Crystal  Case  Functional  Bond length from Ni to Br [Å]  Shortest bond length from Ni to water [Å]  Longest bond length from Ni to water [Å]
aqueous [NiBr2(H2O)4]  octahedral, triplet  B3LYP-D4/C-PCM with no outer waters  2.552  2.114  2.135